Computed values

Formula & Symmetry & Functional & Remark & Result \\
\hline
trigonal YAu$_{2}$AgGa$_{2}$ & P-3m1, No. 164 & HSE & doubtful: it includes the strain energy of another functional's geometry & E$_{form}$ -0.54 eV atom⁻¹ \\
tetragonal LaMnFeSi$_{2}$ & I-4m2, No. 119 & PBEsol+SOC & - & net spin moment 0.55 μB/atom \\